Calculated properties

W3Te5Se, two-dimensional crystal; HSE06+D3(BJ)-ATM (remark: doubtful: it includes the strain energy of another functional's geometry); mixing enthalpy ΔH_mix with respect to WTe2 and WSe2 in the same 2D structure 7.656 meV per atom